DFT results

HSE06 hybrid DFT gives Ca₂Ag₄Sn₃GeCl₁₆ in P1, no. 1 a theoretical Eg (direct) of 3.30 eV. HSE06+D3 gives Au₂Mo₄S₉ in P2₁, no. 4 a theoretical Eg (direct) of 1.37 eV, a density of 6.56 g/cm3 and an energy relative to competing phases of 58 meV per atom. r2SCAN meta-GGA predicts that CdAl₂Te₄ in I-42m, no. 121 has a theoretical Eg (direct) of 1.81 eV. r2SCAN+rVV10 predicts that DyOCl (dysprosium oxychloride) in P4/nmm, no. 129 (remark: 4f levels left out) has a theoretical Eg (direct) of 5.49 eV. r2SCAN+U predicts that BaLa₂NiO₅ in P4/nmm, no. 129 has a theoretical Eg (direct) of 1.85 eV. HSE06 hybrid DFT gives GdSn2TaV8O28 in P21/c a theoretical Eg (direct) of 4.02 eV. HSE06 hybrid DFT gives K₂BiNbO₆ in R3, no. 146 a theoretical Eg (direct) of 2.66 eV and a theoretical band-gap energy (incl. SOC) of 2.64 eV. HSE06 hybrid DFT gives SrGaSbO in P63mc a theoretical Eg (direct) of 1.96 eV and a theoretical band-gap energy (incl. SOC) of 1.34 eV. HSE06 hybrid DFT predicts that CdBeSe₂ in P4₁2₁2, no. 92 has a theoretical Eg (direct) of 2.88 eV. HSE06 hybrid DFT gives Zn₂SnSiN₄ in Pc, no. 7 a theoretical Eg (direct) of 3.00 eV and a theoretical band-gap energy (incl. SOC) of 2.92 eV. r2SCAN meta-GGA gives LiSi₂N₃ in Cmc2₁, no. 36 a theoretical Eg (direct) of 6.19 eV. HSE06 hybrid DFT gives AgCuGaAlTe₄ in I-4, no. 82 a theoretical Eg (direct) of 1.51 eV, a theoretical band-gap energy (incl. SOC) of 1.29 eV, a density of 5.53 g/cm3 and an energy relative to competing phases of 11 meV per atom.